Calculated properties

r2SCAN molecular dynamics run on m-HfO2(-111) surface, modified from bare by replacing O with 2 F (1.5 nm⁻²), recoil ejection of HfF from the surface, E_kick = 25.41 eV away from the surface along its normal, on HfF as a whole incl. bridging ligands, single run, 6 Hf-O and 1 F-Hf anchoring bonds, Hf 1.93 Å below the topmost atom, 1.31 nm² cell, 0 K, fragment tracked as kicked atoms with attached ligands, dissociated ones removed finished: force opposing the fragment's departure at 10.3 fs = 5.59 eV/Å, force opposing the fragment's departure at 21.68 fs = 5.74 eV/Å, force opposing the fragment's departure at 33.74 fs = 5.57 eV/Å, force opposing the fragment's departure at 46.84 fs = 5.14 eV/Å, force opposing the fragment's departure at 59.18 fs = 4.50 eV/Å, force opposing the fragment's departure at 73.9 fs = 4.45 eV/Å
r2SCAN run on amorphous phase of In-Ga-Zn-O with 1:1:2 cation stoichiometry, Zn atom (bonded to 4 O at 1.90 to 2.28 Å), no defects, quench #8 (remark: such values missed their lab check; a learned potential made the glass) finished: ⁶⁷Zn quadrupolar coupling constant C_Q = 35.6 MHz, electric-field-gradient (EFG) asymmetry η = 0.38
r2SCAN on r2SCAN+rVV10 geometries run on (101)-oriented α-cristobalite SiO2 with surface concentrations of 2.4 × 10¹⁴ OSi(CH3)3/cm² and 2.4 × 10¹⁴ OH/cm², N atom (in a molecule with no bond to the surface; bonded to C and Mo; one of 2 alike) of intact adsorbed Mo(NtBu)2(NMe2)2, 0.61 nm⁻² coverage (remark: one of several forms of this termination) finished: Q_Bader of N (ground state) = -1.19 e, Bader charge of N with the core hole (hole charge included) = -1.11 e, gain in QTAIM electron population of the adsorbate due to the core hole (exaggerates the charge transfer) = 0.06, range of initial-state N 1s core-level shifts among like atoms (max − min) = 0.20 eV
r2SCAN+rVV10 run on single Sc atom on freestanding 1H-MoSe2 monolayer with an Se divacancy formed by removing the top and bottom Se atoms of one column, adsorption configuration, supercell of 79 atoms excluding the adatom finished: highest occupied level relative to vacuum on the atom side = -4.79 eV, LUMO energy relative to the vacuum level on the atom's side = -4.09 eV
r2SCAN run on monoclinic (P21/c) Hf0.5Zr0.5O2 with N on 3.12% of the anion sites and F on 3.12% of the anion sites, stress-free, one quasi-random Hf16Zr16O60N2F2 cell finished: mean static dielectric constant at fixed strain = 18.5, minimum principal value of the static relative permittivity tensor at fixed strain = 15.7, intermediate principal low-frequency dielectric constant at constant strain, ionic plus electronic = 19.5, largest eigenvalue of the static dielectric tensor at fixed strain = 20.4
transition-state theory with Eckart tunneling on PW6B95-D3(BJ)//ωB97X-D3(BJ) run on oxidative addition CuI(g) + H2O(g) → CuH(OH)I(g) (remark: the same calculation in ωB97M-V missed its lab check on rates; part of the path wasn't followed, so the barrier may be higher; needs a change of spin, so may be far slower; may be far slower at low pressure; a path in another spin may be far faster) finished: log10 of the triplet-channel high-pressure limiting rate coefficient in cm³ molecule⁻¹ s⁻¹ at 100 °C = -51.5, log10 of the triplet-channel high-pressure limiting rate coefficient in cm³ molecule⁻¹ s⁻¹ at 200 °C = -43.0, log10 of the triplet-channel high-pressure limiting rate coefficient in cm³ molecule⁻¹ s⁻¹ at 300 °C = -37.5, log10 of the triplet-channel high-pressure limiting rate coefficient in cm³ molecule⁻¹ s⁻¹ at 400 °C = -33.6
HSE06 on r2SCAN geometries run on amorphous Ga-Zn-O with Ga:Zn = 5:1, O atom (of those within 4 Å) whose 1s level changes most at interstitial H (charge -1) (remark: such values missed their lab check; a learned potential made the glass; some sites include a lasting rearrangement of the glass; most sites probably have a lower form) finished: mean abs(C_Q) of ¹⁷O bonded to 3 Ga and 1 Zn (4 sites) = 3.51 MHz
r2SCAN+rVV10 on rescaled r2SCAN geometries run on RhAl in Pm-3m, Ar trapped at a vacancy of Al, Ar next to 8 Rh and 6 Al (remark: not checked against measurements; the small cell strains the interstitial, raising its energy) finished: vacancy trapping energy of interstitial argon neglecting zero-point energy (positive when trapping is favorable) = 7.21 eV, E_b(Ar–vacancy) for interstitial Ar (positive = bound, incl. r²SCAN ZPE) = 7.22 eV
r2SCAN+rVV10 run on bare 4H-SiC(11-20), surface Si atom (bonded to 3 C, and to S of the adsorbate; 0.1 Å above the adsorbate-free surface's top heavy atom) beside reacted H2S (split into SH (on Si) and H (on C)), coverage 0.93 per nm² (remark: other products may be lower) finished: shortest Si–C bond length = 1.82 Å, largest bond length d(Si–C) = 1.92 Å, Si–S bond length to the adsorbate = 2.14 Å
RPBE on r2SCAN geometries run on interstitial Hf in amorphous W2N, geometry-optimized from the largest cavities, site average (remark: the same calculation in r2SCAN missed its lab check; a learned potential made the glass; an estimate, as the glass settled further at some sites; single hops understate the barrier to diffusion) finished: E_sol at the TS of the minimum-barrier hop (vs. bulk Hf) = 0.84 eV
HSE06 run on hexagonal La2O3, (O_i + Hf_La) complex, +2 charge state, S = 1/2, symmetry close to C1 finished: net unpaired spin on all hafnium atoms combined = -0.01 electrons, net unpaired spin on all lanthanum atoms combined = -0.01 electrons, net unpaired spin on all oxygen atoms combined = 1.02 electrons
PBEsol on r2SCAN+rVV10 geometries run on free-standing (110) slab of tetragonal (P42/nmc) ZrO2 with 8 cation layers, orientation given for a 3.6 × 3.6 × 5.2 Å bulk cell, each surface carrying 2 adsorbed H2O per 26 Å² (remark: the same calculation in r2SCAN+rVV10 missed its lab check; the bare film is only metastable) finished: adsorption energy per H2O relative to the bare film (negative if favorable) = -1.678 eV
rev-vdW-DF2 run on adsorbed cyclo-C(O)CCCHCHCH on the (100) surface of iridium finished: net Bader charge of the adsorbate = -0.73 e, work function change upon adsorption at one adsorbate per 1.19 nm² = -0.57 eV, highest harmonic vibrational frequency of the adsorbate = 3100 cm⁻¹
harmonic transition-state theory on r2SCAN+rVV10//rev-vdW-DF2 run on reaction AlH(Cp)* → AlH* + (Cp)* on Al/Ru-terminated RuAl(110) (remark: the same calculation in rev-vdW-DF2 missed its lab check on barriers; the slab's lower magnetic state isn't used) finished: log10 of the reverse rate coefficient in s⁻¹ per surface site at 300 °C, for unit coverages of the reacting species = 7.8
r2SCAN+rVV10 run on amorphous phase of GeO2, reaction Ge-O + CH3OH → Ge-OCH3 + H-O of one molecule with one Ge-O bond, activated complex for one scissile bond (1.75 Å, chosen for a low TS), attacked Ge center bound to 4 O, leaving-group O to 2 Ge at 113° to the scissile bond (remark: a learned potential made the glass; the attacked bond doesn't fully break) finished: QTAIM charge of the attacked Ge center = 2.53 e, Bader effective charge of the departing O atom = -1.25 e, Bader charge of the oxygen from the molecule = -1.18 e, Bader charge on the transferred H atom = 0.65 e
HSE06 run on rutile SnO2, (N_O + N_O) complex, charge -1, spin 1/2, about Cs symmetry, nucleus: Sn with 5 O at 2.05 to 2.08 Å and 1 N at 2.11 Å, 2.11 Å from the atom with the most spin, mean of 2 alike finished: net unpaired spin inside the atomic Voronoi polyhedron = -0.005 electrons, l = 0 projected spin population in the atom's PAW sphere = -0.007 electrons, integrated p spin density inside the atomic PAW sphere = -0.008 electrons, integrated d spin density inside the atomic PAW sphere = 0.002 electrons, atomic f spin population ρ_f (PAW sphere) = 0.004 electrons